Computed values

According to r2SCAN, Ca2Cu2ZnO2S2 in I4/mmm, #139 (-1.5% (100) biaxial strain) has an effective mass of electrons of 0.27 m₀. According to PBEsol, Na4HgP2 in R-3m, #166 (ε = +1.5% along [0001], all other strain components zero) has an effective mass of electrons of 0.21 m₀. According to PBEsol, TlGaF6 in R-3, #148 (-1.5% (0001) biaxial strain) has an effective mass of electrons of 0.54 m₀. At the rVV10 level, C6H8O4 in P1, #1 (at p = 4 GPa) (remark: doubtful) shows an effective mass of electrons of 2.43 m₀. At the PBEsol level, pre-perovskite lead titanate in I4/m, #87 (at p = 5 GPa) shows an effective mass of electrons of 1.02 m₀. According to PBEsol+D3(BJ), silicon disulfide in C2/m, #12 (remark: doubtful) has an effective mass of electrons of 0.38 m₀. At the PBEsol level, ScCuOS in R-3m shows an effective mass of electrons of 1.32 m₀. According to r2SCAN+D3(BJ), C6H4S4 in P21/c, #14 (at p = 3 GPa) (remark: doubtful) has an effective mass of electrons of 1.07 m₀. According to mBEEF, C3H6N10O3 in P1 (at 2 GPa) (remark: doubtful) has an effective mass of electrons of 5.24 m₀. At the non-SCC DFTB+LJ (tight binding) level, C18H12F4 in P-1, #2 (uniaxial strain ε = -2% along [010]) (remark: doubtful) shows an effective mass of electrons of 6.29 m₀. At the PBEsol level, NaLi2MoO4 in P-42c (remark: doubtful: the gap is so narrow that the bands may be inverted) shows an effective mass of electrons of 2.45 m₀. At the optB88-vdW level, Ba3ZnP2O in P4/mmm, #123 (remark: doubtful) shows an effective mass of electrons of 0.45 m₀. According to rVV10, Ge2H6O2S in Cmcm, #63 (uniaxial strain ε = -2.25% along [010]) has an effective mass of electrons of 0.76 m₀. According to PBEsol, Mg2HgCdSe4 in P3, #143 has an effective mass of electrons of 0.08 m₀. At the rev-vdW-DF2 level, beta-TeO2 in Pbca (-1.6% uniaxial strain along [001]) shows an effective mass of electrons of 0.48 m₀. At the PBEsol level, Cd2GeSiN4 in I-4, #82 shows an effective mass of electrons of 0.21 m₀. According to optB88-vdW, C4H9Cl2F3O3PSSb in P21/c, #14 has an effective mass of electrons of 2.85 m₀. According to r2SCAN, HfGeN2O in Cc, #9 (biaxially strained by -1.5% in the (001) plane, cell otherwise fixed) has an effective mass of electrons of 0.59 m₀. At the LAK level, AgAlSiTe4 in I-4, #82 shows an effective mass of electrons of 0.55 m₀. According to rVV10, C10H18 in P21/c, #14 (remark: doubtful) has an effective mass of electrons of 1.76 m₀. At the PBEsol level, Na3BrI2 in Imm2, #44 shows an effective mass of electrons of 0.37 m₀. At the HLE17 level, Cs2Sb2TeSe3 in P1, #1 shows an effective mass of electrons of 0.88 m₀. When unstrained ZnO (wurtzite, P63mc) is measured, the electron mass is 0.24 m_e. According to PBEsol, ZnO in R3m (-3% biaxial strain in the (10-10) plane) has an effective mass of electrons of 0.13 m₀. According to r2SCAN, BaCaMg4As4 in Cmme has an effective mass of electrons of 0.28 m₀. At the PBEsol level, Li2PbGeS3Se in Cm shows an effective mass of electrons of 0.36 m₀. According to r2SCAN+rVV10, CdPb3Zn2O6 in Cmm2 has an effective mass of electrons of 0.65 m₀. At the rev-vdW-DF2 level, CuNCO in P21/m, #11 (biaxially strained by +1.5% in the (001) plane, cell otherwise fixed) (remark: doubtful: it relaxed to a cell whose proportions differ from the given one's by over 8%) shows an effective mass of electrons of 1.27 m₀. According to PBEsol, La2ScGaO6 in C2/m, #12 has an effective mass of electrons of 1.05 m₀. According to HSE06+D3(BJ), C6H4BCl3N2Te in C2/m, #12 (at the lattice parameters of C6H4BCl3N2Se) has an effective mass of electrons of 1.79 m₀. At the HSE06+D3(BJ) level, Y2OS2 in P4/nmm, #129 (at the lattice parameters of Bi2OS2) shows an effective mass of electrons of 0.39 m₀. At the PBEsol level, NaBe2Zn2P3 in R3m, #160 (R3m atomic arrangement with 67% mixed pairs) (remark: doubtful: the gap is so narrow that the bands may be inverted) shows an effective mass of electrons of 0.36 m₀. At the PBEsol level, SrLa2Te2F4 in I4/mmm, #139 (uniaxial strain ε = +2% along [001]) shows an effective mass of electrons of 0.43 m₀.